First-principles data

FePt3 (I4/mmm) | r²SCAN | density of states within about 0.2 eV of the Fermi energy: 0.815 states/eV per atom | Fermi velocity averaged over the Fermi surface: 3.293 10⁵ m/s | spin polarization ratio near the Fermi energy: -20.22 % | maximum local spin moment: 3.487 μ_B | orbital part of the moment on the most strongly magnetic element: 0.091 μ_B; vs measured: FePt3 (Cu3Au type, Pm-3m): ordered moment = 3.3 μB (for Fe, 0 K, saturation moment)
CoPdSi2 (P21) | GGA-PBEsol | density of states within about 0.2 eV of the Fermi energy: 0.427 states/eV per atom